First-principles data

We ran DFT-LDA on Ga3AlN3As in Pm and found that its E_f is -0.53 eV/atom.

When a free-standing 2D crystal of RhNi3Se8 in P-3m1, no. 164 (1 ML) is calculated with r2SCAN+D3(BJ), the energy of cleavage is 0.68 J/m2.

We ran HSE06 hybrid DFT on a thin (110)-oriented layer of HfFeRhAl (thickness ≈ 9 Å) and found that its DOS within ~0.2 eV of EF is 0.278 states/eV per atom, its spin polarisation near the Fermi level is 26.01 % and its maximum local spin moment is 2.575 μ_B.

We ran DFT (PBEsol) on the (11-20) facet of SrAuP in P-6m2, no. 187 (4.3 Å thick film) and found that its ionization potential is 3.42 eV.

When ZrTa3Pt2Ge4 in Cm, no. 8 is calculated with r2SCAN+SOC, the DOS within ~0.4 eV of EF is 0.351 states/eV per atom.

We ran rVV10 on tellurium substituting for iodine in calcium diiodide (CaI2) in R-3m, no. 166 (1 in every 24 substituted) and found that its total magnetization of the cell is 1 μ_B.

When iodine substituting for tellurium (site 3 of 3) in Sr2GeTe4 in Ama2, no. 40 (1 in every 16 substituted) is calculated with HSE06 hybrid DFT, the substitution energy is 0.20 eV.

When the (100) facet of Ir2NiO6 in P42/mnm, no. 136 (4.4 Å thick film) is calculated with DFT-LDA, the DOS within ~0.2 eV of EF is 0.935 states/eV per atom, the spin polarisation near the Fermi level is -9.58 % and the maximum local spin moment is 0.294 μ_B.

We ran r2SCAN meta-GGA on Cs2PdH6 in Fm-3m and found that its computed bandgap is 3.75 eV.

When the (110) surface of Rb3As2 in C2/c (6.3 Å film) is calculated with r2SCAN meta-GGA, the mean NN distance is 3.023 Å, the film thickness (nucleus to nucleus) is 4.654 Å and the shortest interatomic distance d_min is 2.461 Å.

When the (110) facet of ordered Hf0.8Ti0.2Zn in P4/mmm, no. 123 (6.8 Å thick film) is calculated with HISS+SOC, the computed bandgap is 0.00 eV.

When HfZr5GaSb2 in Amm2 is calculated with r2SCAN meta-GGA, the bulk modulus K is 119 GPa.